gaseous OAc (name: the neutral radical of the acetato ligand) was studied in binary-encounter-Bethe (BEB) theory on Hartree-Fock orbitals with an ωB97M-V threshold (remark: not checked against measurements), where its rate coefficient for ionization by electron impact (Maxwell–Boltzmann distribution, k_BT_e = 2 eV) equals 4.5e-17 m³/s, its rate coefficient for ionization by electron impact (Maxwell–Boltzmann distribution, k_BT_e = 3 eV) equals 5.2e-16 m³/s, its rate coefficient for ionization by electron impact (Maxwell–Boltzmann distribution, k_BT_e = 5 eV) equals 4.7e-15 m³/s and its rate coefficient for ionization by electron impact (Maxwell–Boltzmann distribution, k_BT_e = 10 eV) equals 3.2e-14 m³/s.
the dissociation of adsorbed CCCCC to adsorbed CCCC and C on the Ru/Si termination of CsCl-type RuSi(110) was studied in RPBE//rev-vdW-DF2, where its forward activation barrier from the adsorbed reactant equals 2.08 eV.
BH adlayer on the Ru(0001) surface (cell cross-section 1.02 nm^2) was studied in rev-vdW-DF2, where its work function at a coverage of 1.0 per nm² equals 5.36 eV, its mean net charge per adsorbate from Bader analysis, coverage 1.0 per nm² equals -0.02 e, its work function at a coverage of 5.9 per nm² equals 5.47 eV, its mean net charge per adsorbate from Bader analysis, coverage 5.9 per nm² equals -0.09 e, its work function at a coverage of 11.8 per nm² equals 5.48 eV and its mean net charge per adsorbate from Bader analysis, coverage 11.8 per nm² equals -0.07 e.
Sb solute at the Σ9(221)[1-10] STGB in fcc Cu (substitutional at the most compressed Cu site, one solute per 0.77 nm²) was studied in DFT-r2SCAN (remark: this method missed its lab check), where its impurity segregation energy with respect to the substitutional position in bulk Cu (negative = attractive) equals 0.15 eV.
A Ga atom (bonded to 4 O; 3.54 Å from the defect) at an O vacancy (charge 0; the missing O was bonded to 3 In and 1 Zn; nearest metals Zn at 1.7 Å, In at 1.8 Å, In at 2.6 Å, In at 3.1 Å and In at 3.3 Å) in amorphous InGaZnO4 (cooled at 3 K/ps) was studied in HSE06 on r2SCAN geometries (remark: such values missed their lab check; a learned potential made the glass; the sign means little, as η is near 1), where its ⁷¹Ga quadrupolar coupling constant C_Q equals -11.5 MHz.
Within ωB97M-V//ωB97X-D3(BJ), gaseous ZrMeF2⁻ (anion of: difluoro(methyl)zirconium) is found to have a spin degeneracy of the electronic ground state of 1.
Pca2₁ ZrO2 with 3.12% Sr on cation sites, compensated by vacancies on 1.56% of O sites ((111) thin film, in-plane biaxial strain 0%, one Zr31SrO63 quasirandom supercell, homogeneous ferroelectric switching along the Pbcm path in which O²⁻ penetrates the cation planes) was studied in r2SCAN+rVV10, where its mean anion travel with respect to the cation sublattice equals 0.694 Å and its effective charge of an anion over its travel equals -2.01 e.
A Ga atom (bonded to 5 O; 3.97 Å from the defect) at interstitial H (charge -1; as H on metal; nearest metals Ga at 1.7 Å, Ga at 1.8 Å, Ga at 2.3 Å, Ga at 2.8 Å and In at 3.3 Å) in amorphous In-Ga oxide (In:Ga = 1:5) was studied in LAK on r2SCAN geometries (remark: such values missed their lab check; a learned potential made the glass; usually not the lowest form at this charge), where its ⁷¹Ga quadrupolar coupling constant C_Q equals -15.6 MHz.
Ru at the coincidence interface of Cu(001) with TiN(001) (one solute atom per 0.83 nm², matched at 13:9 surface cells, rotated by 33.7°, TiN strained by 1.5% and 1.5%) was studied in RPBE (remark: not checked against measurements; an idealized interface, with no sites tried inside the TiN), where its E_seg at the most favorable segregation site, relative to a substitutional site in bulk Cu (negative if bound) equals -0.89 eV.
Ru_i in a-SiBCN:H (8% H) (q = 0 e, averaged over the simulation cells) was studied in DFT-r2SCAN (remark: not checked against measurements; the glass is a bond-switching model; the guest binds to a flaw of the glass in some cells; a saddle is unconfirmed; may be too low, as a lower state was found; an electronic state is unsure), where its barrier for 10 Å migration out of its deepest site equals 4.08 eV.
Within DFT (LDA), rutile-type TiO2 ((111) epilayer, in-plane biaxial strain -1%, space group C2/m, rutile prototype axes a ≤ b, monodomain, strain clamped, T = 0 K) (remark: the same calculation in r2SCAN+rVV10 missed its lab check; functionals disagree over twofold along one direction; undoped rutile TiO2 comes out much too soft) is found to have a smallest principal value of the zero-frequency dielectric tensor of 127, a second-largest principal static dielectric constant of 184 and a static dielectric constant ε_s (largest principal component) of 288.
Within ωB97M-V//ωB97X-D3(BJ) (ωB97X-V for some structures), the gas-phase protolysis Ru(C2H5)Cp(CO)2 + HCl → Ru(C2H5)Cl(CO)2 + CpH is found to have a quantum tunnelling correction factor at 100 °C from the Eckart model for the highest transition state of 1, a quantum tunnelling correction factor at 200 °C from the Eckart model for the highest transition state of 1, a quantum tunnelling correction factor at 300 °C from the Eckart model for the highest transition state of 1 and a quantum tunnelling correction factor at 400 °C from the Eckart model for the highest transition state of 1.